* HfZr2S2Se4 (P3m1, trigonal), -1.5% isotropic strain within the (0001) plane: HSE06+D3(BJ) computed smallest direct gap 1.550 eV, energy relative to the unstrained cell 5.296 meV/atom, mean in-plane stress, positive in tension -2.540 GPa
* Ge4SSeTe2 (R-3m, rhombohedral), under an applied pressure of 1.5 GPa: hybrid DFT (HSE06) computed smallest direct gap 0.414 eV
* ScAlN2 (P4/mmm, tetragonal): DD-PBE0 computed smallest direct gap 1.396 eV
* Rb4Au4Se2TeS (Imm2, orthorhombic), under an applied pressure of 6 GPa: hybrid DFT (HSE06) computed smallest direct gap 3.027 eV